bare Mo(110), surface Mo atom (bonded to 10 Mo, and to O and C of the adsorbate; 0.1 Å above the adsorbate-free surface's top heavy atom; one of 3 alike) beside intact adsorbed W(CO)6, coverage 0.89 per nm²
functional: PBEsol ΔSCF on r²SCAN+rVV10 geometries
remark: its lab check passed, but had no case like this; partly dissociated, with a bond stretched by over 18%
Mo 3d5/2 core-level binding energy relative to EF (calibrated against one experimental peak): 227.96 eV
molybdenum 3d5/2 core-electron binding energy shift (ΔCEBE) from the same level in the substrate: 0.06 eV

F at the 52.2° Σ75 (3 -4 0)/(2 -11 10) asymmetric GB in bcc W, lowest arrangement found, 2.66 solute atoms per nm²
functional: PBEsol + Landauer transport
remark: the same calculation in r2SCAN missed its lab check on pure metals' clean boundaries; the solute changed the boundary's structure
additional specific resistance due to the solute: 0.090 fΩ m²
resistance-area product: 1.56 fΩ m²
mean reflection coefficient for electrons arriving from the (3 -4 0) grain: 58.0 %
mean reflection coefficient for electrons arriving from the (2 -11 10) grain: 58.5 %
area-normalised Landauer conductance, G/A: 0.3728 ×10¹⁵ S/m²